Computed values

Calculations on tetragonal CsCdAs [P4/nmm, No. 129] with HSE06 yield a theoretical smallest direct gap of 0.889 eV and a hole conductivity effective mass (directional harmonic mean) of 0.436 m0. With G0W0+BSE, we obtain for wurtzite BeSe [P63mc] (+3% shear strain between [1-100] and [11-20]) a refractive index at λ = 589 nm from the Bethe–Salpeter equation of 2.581. With GGA-PBEsol, we obtain for MgPbSeS [I41md] a hole conductivity effective mass (directional harmonic mean) of 0.212 m0. Calculations on orthorhombic ordered Ga₀.₆₂₅Al₀.₃₇₅Sb₀.₂₅As₀.₇₅ [Amm2, No. 38] with LDA (remark: doubtful: it includes the strain energy of another functional's geometry) yield a formation energy per atom of -0.30 eV atom⁻¹. Calculations on tetragonal BaMg₂ZnGa [I4mm, No. 107] with GGA-PBEsol yield an in-plane ρ0 × λ (⊥ c) of 17.46 10⁻¹⁶ Ω m², an out-of-plane (c-axis) ρλ product of 14.86 10⁻¹⁶ Ω m², a νH of 0.273, a longitudinal wave velocity of the polycrystalline aggregate of 3.952 km s⁻¹, a polycrystalline transverse sound velocity of 2.209 km s⁻¹ and a θD from the mean sound velocity of 250.2 K. Calculations on In6AlAs6Sb [R3m] (at 2 GPa) with PET-MAD-S 1.6 (machine-learned potential) yield a softest optical mode frequency at q = 0 (negative if unstable) of 23.10 cm^-1. With PBEsol+SOC, we obtain for MnO [Cmc21] a largest on-site spin moment of 4.168 Bohr magnetons and a largest single-atom μ_orb (magnitude) of 0.001 Bohr magnetons. Experiment gives MnO (Fm-3m) an ordered moment of 4.79 μB (for Mn). Calculations on orthorhombic Ga₂AlNP₂ [Imm2, No. 44] (-3% biaxial strain in the (001) plane) with PET-OMAD-S+D3(BJ) (machine-learned potential) yield an E_strained − E_unstrained of 13.95 meV per atom and a mean in-plane stress σ∥ (positive = tensile) of -4.739 GPa. With PET-OMat-S (machine-learned potential), we obtain for SrTiF5 [C2/c] (at 4.5 GPa) (remark: without LO-TO splitting) a maximum zone-center phonon frequency (no LO-TO splitting) of 593 cm^-1. With PET-MAD-S 1.6+D3(BJ) (machine-learned potential), we obtain for orthorhombic ordered Cs₀.₅Rb₀.₅Li₂As₀.₅P₀.₅ [Pmm2, No. 25] a polycrystalline shear modulus in the Voigt-Reuss-Hill approximation of 14.97 GPa, an E_VRH of 36.44 GPa, an ω_max(Γ) of the simulation cell of 479.2 cm^-1, a ΔH_mix relative to CsRbLi₄As₂ (Pmm2) and CsRbLi₄P₂ (Pmm2) of 1.669 meV per atom, a νH of 0.217 and a longitudinal wave velocity of the polycrystalline aggregate of 3.713 km s⁻¹. With HISS, we obtain for MnHgS2 [P3m1] a theoretical energy gap of 1.55 eV. Calculations on rhombohedral ordered Hg₀.₄Cd₀.₆S₀.₆Te₀.₄ [R3m, No. 160] with PET-OMat-S (machine-learned potential) yield a bulk elastic modulus of 42 GPa. With GGA-PBEsol, we obtain for trigonal Ba₂SrSb₂ [P-3m1, No. 164] a softest optical mode frequency at q = 0 (negative if unstable) of 56.15 cm^-1. Calculations on tetragonal Pt₂NiIn [P4/mmm, No. 123] with GGA-PBEsol yield a bulk elastic modulus of 210 GPa. With HSE06, we obtain for LiNbO3-type zinc metatitanate a V/N of 10.2 Å³ per atom. With LDA, we obtain for rhombohedral Cd₃GeI₈ [R-3m, No. 166] a softest optical mode frequency at q = 0 (negative if unstable) of 36.53 cm^-1. Calculations on HgZn4Te5 [R3m] (at 0.5 GPa) with AM05 yield a theoretical smallest direct gap of 0.407 eV. Calculations on trigonal GaAl₂PBi₂ [P3m1, No. 156] with PET-OMAD-S (machine-learned potential) yield a V/N of 27.7 Å³ per atom. With HSE06, we obtain for tetragonal Nb₅VAl₂ [I4/mmm, No. 139] a theoretical energy gap of 0.00 eV. Calculations on monoclinic ordered In₀.₂₅Ga₀.₅Al₀.₂₅Sb₀.₂₅P₀.₇₅ [Pm, No. 6] with r²SCAN yield an average distance between Ga and its 4 nearest neighbours of 2.469 Å and an average distance between In and its 4 nearest neighbours of 2.603 Å. Calculations on orthorhombic TaMo₅ [Cmmm, No. 65] with optB88-vdW yield an average DOS within approximately ±0.2 eV of the Fermi level of 0.540 states/eV per atom. Calculations on GaRhF6 [R-3] with HSE06 (remark: without LO-TO splitting) yield a maximum zone-center phonon frequency (no LO-TO splitting) of 657 cm^-1. Calculations on NiCu3Al4 [P4/mmm] with HSE06 yield a formation energy per atom of -0.33 eV atom⁻¹. Calculations on cubic Pt₂Mg₃In [Pn-3m, No. 224] with GGA-PBEsol yield an ω_max(Γ) of the simulation cell of 282.4 cm^-1. Calculations on orthorhombic Pb₄SnTe₅ [Immm, No. 71] with PET-OMat-S (machine-learned potential) yield a polycrystalline shear modulus in the Voigt-Reuss-Hill approximation of 18.15 GPa, an E_VRH of 46.79 GPa, a νH of 0.289, a longitudinal wave velocity of the polycrystalline aggregate of 2.852 km s⁻¹, a polycrystalline transverse sound velocity of 1.553 km s⁻¹ and a θD from the mean sound velocity of 157.7 K. With HSE06, we obtain for GaSiO3 [P-31m] (+2.25% shear strain between [0001] and [11-20]) a theoretical energy gap of 5.43 eV. With rVV10, we obtain for triclinic H₂SeCl [P1, No. 1] (at 2 GPa) (remark: without LO-TO splitting) a maximum zone-center phonon frequency (no LO-TO splitting) of 2224 cm^-1. With rev-vdW-DF2, we obtain for Sc3PtNi2 [P4/mmm] a theoretical energy gap of 0.00 eV. With optPBE-vdW, we obtain for YNbO4 [C2/m] a ΔE relative to I41/a of 105.2 meV per atom. Calculations on rhombohedral BaPtZnIn [R3m, No. 160] with BLYP yield a formation energy per atom of -0.69 eV atom⁻¹. Calculations on trigonal ordered Ga₀.₅Al₀.₅N [P3m1, No. 156] with GGA-PBEsol yield a hole conductivity effective mass (directional harmonic mean) of 0.681 m0, a polycrystalline shear modulus in the Voigt-Reuss-Hill approximation of 112.1 GPa, an E_VRH of 282.4 GPa, a C11 of 361.7 GPa and a C12 of 133.1 GPa. Calculations on tetragonal MgGaP [P4/nmm, No. 129] with r²SCAN yield a softest optical mode frequency at q = 0 (negative if unstable) of 67.49 cm^-1.